Calculations on cubic Ti6PdGe (Pm-3) with DFT-r2SCAN (remark: the magnetic order is undecided) yield a largest site-resolved magnetic moment of 0.06 μB, a volume magnetization μ0M of 0.05 T, an absolute spin polarisation at the Fermi level of 14 % and an energetic preference for ferromagnetism over the lowest-lying alternative ordering of 1 meV per magnetic atom.